First-principles data

formula	symmetry	system	functional	result
MnTa3O6	P6322	-	r2SCAN meta-GGA	heat of formation -2.50 eV/atom
Cs2Pt2In	Immm	-	r²SCAN+rVV10	shear modulus 17 GPa; Young's modulus E 45 GPa
rhombohedral Zr4C3N	R-3m	-	r2SCAN meta-GGA	magnetization M 0.00 μB per atom
tetragonal AlAs (aluminum arsenide)	P42/mnm	neutral Al-site vacancy (V_Al), under aluminum-rich conditions	r2SCAN meta-GGA	formation enthalpy 4.36 eV
orthorhombic Th8Zn5Ga3Si10 (thorium zinc gallium silicide)	Amm2	(001) slab	r2SCAN meta-GGA	surface formation energy 0.94 J/m2
Ni3Ir2P3	I4/mmm	-	r2SCAN meta-GGA	volumetric mass density 9.74 g/cm^3; E_hull (compound itself excluded from the hull) 79 meV atom⁻¹; E_coh per atom 5.28 eV/atom; electronic density of states at the Fermi level N(EF) 0.48 per eV per atom
Ni2TaAl	Fm-3m	(111) surface, no spin	r2SCAN meta-GGA	work function 4.62 eV
TiFeCo2Sb2	P-4m2	-	r2SCAN meta-GGA	bulk modulus B 140 GPa